First-principles data

We ran DFT-PBEsol on the (11-20) surface of rhombohedral germanium(II) telluride (12.7 Å film) and found that its electron affinity is 4.02 eV. Measurements on GeTe (R3m) find an electron affinity of 4.2 eV (2e+20 carriers per cm³, from Al-Al2O3-GeTe junction, tunnelling). We ran DFT-r2SCAN on a sheet of GeBiAsSe4 (remark: doubtful) and found that its electron affinity is 4.80 eV. When the (111) surface of yttrium hexaboride (space group Pm-3m) (4.7 Å film) is calculated with DFT-r2SCAN, the electron affinity is 4.32 eV. We ran DFT-r2SCAN on the (010) surface of GaN3Sc2 (space group Immm) (4.5 Å film) and found that its electron affinity is 2.29 eV. When the (100) surface of AgFSeSr (space group P4/nmm) (10.5 Å film) is calculated with DFT-PBEsol, the electron affinity is 3.22 eV. We ran rVV10 on a sheet of BP (space group P63/mmc) (2 layers) and found that its electron affinity is 4.72 eV. When the (010) surface of Ta2O5 (space group Pmmn) (13.1 Å film) is calculated with DFT-PBE, the electron affinity is 4.56 eV. When Ta2O5 (phase not stated) is measured, the electron affinity is 3.3 eV. When the (100) surface of ScAlO3 (space group C2/m) (12.3 Å film) is calculated with DFT-PBEsol, the electron affinity is 2.28 eV. When the (001) surface of zirconium titanate (space group I4_1/a) (5.2 Å film) is calculated with DFT-PBE, the electron affinity is 4.15 eV. We ran DFT (LDA) on the (100) surface of AlInO3 (space group C2/m) (19.2 Å film) and found that its electron affinity is 4.76 eV. We ran DFT-PBEsol on the (11-20) surface of SSeZn2 (space group R3m) (7.8 Å film) and found that its electron affinity is 3.70 eV. We ran DFT-r2SCAN on the (010) surface of Y2Hf2O7 (space group C2/m) (4.7 Å film) and found that its electron affinity is 1.56 eV. When a (110)-oriented film of disilicon dinitride oxide (about 9 Å thick, with P for the outermost N) is calculated with DFT-PBEsol, the electron affinity is 3.90 eV. We ran PBE+D3(BJ) on an atomically thin sheet of BiInSb2Te6 (space group Cm) (2 layers) (remark: doubtful) and found that its electron affinity is 4.81 eV. We ran PBE+D3 on the (010) surface of AlGaLi2O4 (space group C2/m) (4.3 Å film) and found that its electron affinity is 3.24 eV. When the (010) surface of γ-aluminium hydride (3.7 Å film) is calculated with PBEsol+D3(BJ), the electron affinity is 3.06 eV. We ran r²SCAN+D3(BJ)-ATM on the (010) surface of Al2GeO7Si (space group Cm) (3.9 Å film) (remark: doubtful: the cell's symmetry or starting geometry may have kept it from a lower structure) and found that its electron affinity is 4.08 eV. When the (11-20) surface of AsGaInSb (space group R3m) (4.4 Å film) is calculated with DFT-PBE, the electron affinity is 3.78 eV. When the (11-20) surface of RbAsF6 (space group R-3) (11.4 Å film) is calculated with DFT-r2SCAN, the electron affinity is 3.47 eV. When the (10-10) surface of wurtzite aluminium nitride (space group P6_3mc) (5.4 Å film) is calculated with HSE06@PBE, the electron affinity is 2.86 eV. When AlN (wurtzite, P63mc) is measured, the electron affinity is 1.9 eV (298 K). We ran rSCAN on an atomically thin sheet of BiGe2Sb3Te8 (space group Pm) (2 layers) (remark: doubtful) and found that its electron affinity is 5.24 eV. When an atomically thin sheet of InSbSeTe2 (space group R3m) (2 layers) is calculated with HSE03 (remark: doubtful), the electron affinity is 4.11 eV. When the (11-20) surface of Cs2HF (space group R-3m) (4.4 Å film) is calculated with DFT-PBE, the electron affinity is 0.73 eV. We ran PW91 on the (010) surface of MgHf2O5 (space group Cmcm) (10.4 Å film) and found that its electron affinity is 3.65 eV.